DFT results

Within SevenNet-0 (machine-learned potential), Al2 Co1 Pd6 (Fmmm, no. 69) (remark: doubtful: it relaxed to a cell whose proportions differ from the given one's by over 8%) is found to have a frequency of the lowest Γ-point optical mode (negative values denote imaginary frequencies) of 41.67 cm^-1.
Within SevenNet-l3i5 (machine-learned potential), Cu1 Er2 O4 (I4/mmm, no. 139) is found to have a G_VRH of 58.41 GPa, an E_VRH of 156.0 GPa, a single-crystal elastic constant C11 of 320.0 GPa, a single-crystal elastic constant C12 of 194.8 GPa, a single-crystal elastic constant C13 of 49.33 GPa and a single-crystal elastic constant C33 of 248.8 GPa.
Within PET-OMat-S (machine-learned potential), C6 Ge5 Si3 (Cm, no. 8) ((001)-plane biaxial strain: -1%) is found to have a volume per atom of 12.9 Å3/atom.
Within PET-OMat-S (machine-learned potential), In2 Sn5 (R-3m, no. 166) is found to have a single-crystal elastic constant C11 of 46.18 GPa, a single-crystal elastic constant C12 of 34.02 GPa, a single-crystal elastic constant C13 of 13.68 GPa, a single-crystal elastic constant C33 of 37.55 GPa and a single-crystal elastic constant C44 of 3.15 GPa.
Pt2 Sn1 U2 (P4/mbm, no. 127) was studied in HSE06 (remark: doubtful: it includes the strain energy of another functional's geometry), where its formation energy equals -1.11 eV atom⁻¹.
Within PBEsol, B1 Ga5 In1 N7 (R3m, no. 160) is found to have a calculated energy band gap of 0.62 eV.
wurtzite LiBr (P63mc) (at 1.5 GPa) was studied in PBEsol, where its static dielectric constant ε_0 equals 4.5. Experiment gives LiBr (NaCl type, Fm-3m) at ambient pressure a static permittivity of 13.2 (infrared reflectivity oscillator fit).
Within HSE06, Cl6 In2 K1 La1 (R3, no. 146) is found to have a volume per atom of 36.2 Å3/atom.
Within LDA, Al5 Rh2 Ti1 (Cm, no. 8) (+1.6% axial strain along [001] at fixed cross-section) is found to have an electronic density of states near the Fermi level (within about 0.2 eV) of 0.549 states/eV per atom.
Within HSE06, rock-salt CdTe (Fm-3m) (+1.5% biaxial strain in the (110) plane, other dimensions held) is found to have an electronic density of states near the Fermi level (within about 0.2 eV) of 0.333 states/eV per atom, an average band velocity magnitude at E_F of 5.033 10⁵ m/s, a strain energy per atom of 3.539 meV per atom and a mean biaxial stress (tension positive) of 1.671 GPa.
Within SevenNet-l3i5+D3(BJ) (machine-learned potential), KCdCO3H (P-6m2, no. 187) is found to have a G_VRH of 15.10 GPa, an E_VRH of 41.52 GPa, a single-crystal elastic constant C11 of 80.65 GPa, a single-crystal elastic constant C12 of 61.01 GPa, a single-crystal elastic constant C13 of 28.38 GPa and a single-crystal elastic constant C33 of 102.8 GPa.
Within DD-r²SCANH, As1 Ga1 H1 Rb1 (P6_3mc, no. 186) is found to have a calculated energy band gap of 1.95 eV.